DFT results

ωB97X-D3(BJ) run on intermediate of the gas-phase ligand exchange Pt(MeCp)(CH3)3 + Al(CH3)2Cl → Pt(MeCp)(CH3)2Cl + Al(CH3)3, singlet state, old and new bonds both present finished: entropy at 298 K and 1 bar relative to the separated reactants = -214.3 J/(mol K), Pt-Al distance (additional bond between the two reactants) = 2.47 Å, Pt-Al Mayer bond order (additional bond between the two reactants) = 0.19, Pt-C distance (additional bond between the two reactants) = 2.49 Å, Pt-C Mayer bond order (additional bond between the two reactants) = 0.21, total Hirshfeld charge on the first reactant's atoms = 0.10 e
ωB97X-D3(BJ) run on intermediate of the gas-phase ligand exchange Nb(N(CH3)2)5 + AlH3 → NbH(N(CH3)2)4 + AlH2(N(CH3)2), singlet state, old and new bonds both present finished: entropy at 298 K and 1 bar relative to the separated reactants = -168.4 J/(mol K), Nb-Al distance (additional bond between the two reactants) = 2.92 Å, Nb-Al Mayer bond order (additional bond between the two reactants) = 0.21, total Hirshfeld charge on the first reactant's atoms = 0.20 e
ωB97X-D3(BJ) run on an intermediate of the gas-phase ligand exchange NbCl5 + Al(CH3)3 → Nb(CH3)Cl4 + Al(CH3)2Cl, singlet, with both the old and the new bonds finished: entropy at 298 K and 1 bar relative to the separated reactants = -185.9 J/(mol K), Nb-H distance (additional bond between the two reactants) = 2.30 Å, Nb-H Mayer bond order (additional bond between the two reactants) = 0.13, total Hirshfeld charge on the first reactant's atoms = 0.03 e
ωB97X-D3(BJ) run on gas-phase complex formed between TiF4 and CH3CH(CH3)OH before protolysis releases HF and leaves Ti(CH3CH(CH3)O)F3, multiplicity = 1 finished: entropy at 298 K and 1 bar relative to the separated reactants = -151.7 J/(mol K), total Hirshfeld charge on the first reactant's atoms = -0.25 e
ωB97X-D3(BJ) run on product complex of the gas-phase protolysis IrCp(CO)2 + HCl → IrCl(CO)2 + CpH, multiplicity = 1 finished: entropy at 298 K and 1 bar relative to the separated reactants = -134.0 J/(mol K), total Hirshfeld charge on the first reactant's atoms = 0.24 e
ωB97X-D3(BJ) (ωB97X-V for some structures) run on product complex for the gas-phase ligand-exchange reaction MoOF4 + AlI3 → MoOF3I + AlFI2, multiplicity = 1 finished: entropy at 298 K and 1 bar relative to the separated reactants = -172.2 J/(mol K)
ωB97X-D3(BJ) run on complex between the products CuI and HCl of the gas-phase CuCl + HI protolysis, multiplicity = 1 finished: entropy at 298 K and 1 bar relative to the separated reactants = -115.1 J/(mol K), total Hirshfeld charge on the first reactant's atoms = 0.24 e
ωB97X-D3(BJ) run on complex between the products RhCl2I and HCl of the gas-phase RhCl3 + HI protolysis, multiplicity = 1 (remark: a ground state's spin is unsure) finished: entropy at 298 K and 1 bar relative to the separated reactants = -129.0 J/(mol K)
ωB97X-D3(BJ) run on an intermediate of the gas-phase oxidative addition W(CO)5 + CH4 → WH(CH3)(CO)5, singlet, with both the old and the new bonds, off the path finished: entropy at 298 K and 1 bar relative to the separated reactants = -111.4 J/(mol K), total Hirshfeld charge on the first reactant's atoms = -0.11 e
ωB97X-D3(BJ) run on reactant complex for gas-phase oxidative addition of NH3 to Ru(CH2CHCHCH2)(CO)2 to give RuH(CH2CHCHCH2)(NH2)(CO)2, multiplicity = 1 finished: entropy at 298 K and 1 bar relative to the separated reactants = -146.9 J/(mol K), total Hirshfeld charge on the first reactant's atoms = -0.22 e
ωB97X-D3(BJ) run on the reactant complex of the gas-phase protolysis MoO2Cl2 + HN(CH3)2 → MoO2(N(CH3)2)Cl + HCl, singlet finished: entropy at 298 K and 1 bar relative to the separated reactants = -174.6 J/(mol K), total Hirshfeld charge on the first reactant's atoms = -0.27 e
ωB97X-D3(BJ) run on product complex for the gas-phase ligand-exchange reaction TiI4 + Al(C2H5)3 → Ti(C2H5)I3 + Al(C2H5)2I, multiplicity = 1 finished: entropy at 298 K and 1 bar relative to the separated reactants = -169.8 J/(mol K), I-Al distance (additional bond between the two reactants) = 2.63 Å, I-Al Mayer bond order (additional bond between the two reactants) = 0.63, total Hirshfeld charge on the first reactant's atoms = 0.03 e
ωB97X-D3(BJ) run on the reactant complex of the gas-phase protolysis BBr3 + N2H4 → BBr2NHNH2 + HBr, singlet finished: entropy at 298 K and 1 bar relative to the separated reactants = -166.7 J/(mol K), total Hirshfeld charge on the first reactant's atoms = -0.39 e
ωB97X-D3(BJ) run on reactant complex (MoO2Br2 + Si(OH)(CH3)(OSiH3)2 → MoO(OSi(CH3)(OSiH3)2)(OH)Br2, gas phase), singlet; second reactant: a molecular model of a silanol beside a methyl; surface modeled: a low-k organosilicate finished: entropy at 298 K and 1 bar relative to the separated reactants = -203.3 J/(mol K), total Hirshfeld charge on the first reactant's atoms = -0.04 e
ωB97X-D3(BJ) run on product complex of the gas-phase ligand exchange Rh(acac)(cod) + AlH3 → RhH(cod) + AlH2(acac), singlet; acac: acetylacetonate, cod: 1,5-cyclooctadiene finished: entropy at 298 K and 1 bar relative to the separated reactants = -153.2 J/(mol K), Rh-Al distance (additional bond between the two reactants) = 2.40 Å, Rh-Al Mayer bond order (additional bond between the two reactants) = 0.66, Rh-H distance (additional bond between the two reactants) = 1.64 Å, Rh-H Mayer bond order (additional bond between the two reactants) = 0.61, total Hirshfeld charge on the first reactant's atoms = 0.08 e
ωB97X-D3(BJ) run on the reactant complex of the gas-phase oxidative addition Ru(CO)4 + CH3OH → RuH(CH3O)(CO)4, singlet finished: entropy at 298 K and 1 bar relative to the separated reactants = -145.1 J/(mol K), total Hirshfeld charge on the first reactant's atoms = -0.15 e
ωB97X-D3(BJ) run on reactant complex of the gas-phase abstraction Ru(EtCp)2 + OH → Ru(cyclo[C(CHCH3)CHCHCHCH])(EtCp) + H2O, doublet state finished: entropy at 298 K and 1 bar relative to the separated reactants = -121.7 J/(mol K), total Hirshfeld charge on the first reactant's atoms = 0.05 e, net spin population on the first reactant's atoms = 0.01
ωB97X-D3(BJ) run on the product complex of the gas-phase reaction CH3CH2OH + Si(OCH3)(OSiH3)3 → CH3OH + Si(OSiH3)3(OCH2CH3), singlet; second reactant: a molecular model of a methoxy group; surface modeled: silica finished: entropy at 298 K and 1 bar relative to the separated reactants = -190.8 J/(mol K), total Hirshfeld charge on the first reactant's atoms = 0.07 e
ωB97X-D3(BJ) run on reactant complex (RC) of MoCl5(g) + Si(OCH3)(OSiH3)3(g) → Mo(OSi(OSiH3)3)Cl4(g) + CH3Cl(g), doublet; second reactant: a molecular model of a methoxy group; surface modeled: silica finished: entropy at 298 K and 1 bar relative to the separated reactants = -224.0 J/(mol K), total Hirshfeld charge on the first reactant's atoms = -0.01 e, net spin population on the first reactant's atoms = 0.98
ωB97X-D3(BJ) run on product complex for the gas-phase ligand-exchange reaction SiBr4 + AlH(CH3)2 → SiHBr3 + Al(CH3)2Br, multiplicity = 1 finished: entropy at 298 K and 1 bar relative to the separated reactants = -149.8 J/(mol K), Br-Al distance (additional bond between the two reactants) = 2.72 Å, Br-Al Mayer bond order (additional bond between the two reactants) = 0.29, total Hirshfeld charge on the first reactant's atoms = 0.00 e
ωB97X-D3(BJ) run on intermediate of the gas-phase reaction HN(CH3)2 + Si(OH)(OSiH3)3 → H2O + Si(OSiH3)3(N(CH3)2), singlet, whose only reacting bonds are the old H-N and the new Si-N; second reactant: a molecular model of a lone silanol; surface modeled: silica finished: entropy at 298 K and 1 bar relative to the separated reactants = -221.7 J/(mol K), total Hirshfeld charge on the first reactant's atoms = 0.40 e
ωB97X-D3(BJ) run on the product complex of the gas-phase ligand exchange TaI5 + Al(CH3)3 → Ta(CH3)I4 + Al(CH3)2I, singlet finished: entropy at 298 K and 1 bar relative to the separated reactants = -184.3 J/(mol K), I-Al distance (additional bond between the two reactants) = 2.64 Å, I-Al Mayer bond order (additional bond between the two reactants) = 0.59, total Hirshfeld charge on the first reactant's atoms = 0.15 e
ωB97X-D3(BJ) run on reactant complex of the gas-phase ligand exchange Rh(CH2CHCHCH2)Cp + Al(CH3)3 → Rh(CH2CHCHCH2)(CH3) + Al(CH3)2Cp, multiplicity = 1 finished: entropy at 298 K and 1 bar relative to the separated reactants = -188.4 J/(mol K), Rh-Al distance (additional bond between the two reactants) = 2.84 Å, Rh-Al Mayer bond order (additional bond between the two reactants) = 0.14, total Hirshfeld charge on the first reactant's atoms = 0.34 e
ωB97X-D3(BJ) run on product complex for the gas-phase ligand-exchange reaction AlCl3 + AlH3 → AlHCl2 + AlH2Cl, multiplicity = 1 finished: entropy at 298 K and 1 bar relative to the separated reactants = -140.7 J/(mol K), Cl-Al distance (additional bond between the two reactants) = 2.30 Å, Cl-Al Mayer bond order (additional bond between the two reactants) = 0.64, total Hirshfeld charge on the first reactant's atoms = 0.07 e